At the r²SCAN level, NbZrTi2N4 [Pmm2] shows a resistivity at 300 K of 34.1 μΩ cm.
According to r²SCAN, SrSn [Cmcm] has a resistivity at 300 K of 45.0 μΩ cm.
According to r²SCAN, TaRhPtPd [No. 119] has a resistivity at 300 K of 15.5 μΩ cm.
At the r²SCAN level, LaScAs [No. 129] shows a resistivity at 300 K of 61.1 μΩ cm.
According to PBEsol, ScLiZnAl [No. 216] has a resistivity at 300 K of 19.0 μΩ cm.
When TaAl3 (I4/mmm) is measured, the resistivity is 141.9 μΩ cm. According to PBEsol, TaAl3 [Pm-3m] has a resistivity at 300 K of 19.3 μΩ cm.
According to r²SCAN, TiTaAl₄ [No. 38] has a resistivity at 300 K of 15.8 μΩ cm.
At the r²SCAN level, Mg₃ScAg₄ [No. 123] shows a resistivity at 300 K of 11.0 μΩ cm.
According to PBEsol, SrZn₂GaGe [No. 44] has a resistivity at 300 K of 17.0 μΩ cm.
At the PBEsol level, HfZrB₄ [No. 71] shows a resistivity at 300 K of 4.8 μΩ cm.
According to PBEsol, Hf4AuGeN2 [P-6m2] has a resistivity at 300 K of 31.3 μΩ cm.
According to r²SCAN, TiPtIn [No. 194] has a resistivity at 300 K of 29.8 μΩ cm.
At the r²SCAN level, Ba₂SrNa [No. 65] (with the lattice vectors of Ba₂SrCa) shows a resistivity at 300 K of 59.1 μΩ cm.
According to r²SCAN, PtAg₅ [No. 123] has a resistivity at 300 K of 2.9 μΩ cm.
According to PBEsol, LaCu₄Ag₂ [No. 139] has a resistivity at 300 K of 37.5 μΩ cm.
Experimentally, TiSi2 (Fddd) has a resistivity of 15 μΩ cm (C54, approximate). According to PBEsol, C54 TiSi2 [Fddd] has a resistivity at 300 K of 10.8 μΩ cm.